First-principles data

crystal  symmetry  system  functional  volume [Å³ per atom]
CaEu2La3Zn3In3  Imm2, No. 44  -  HSE12s  29.8
Si2GeP4  Imma  -  WC  17.9
Nb2MoZn intermetallic  P4/mmm, No. 123  -0.75% uniaxial strain along [110]  r2SCAN meta-GGA  16.4
VRh2Cu intermetallic  Ama2, No. 40  -  DFT (PBEsol)  12.8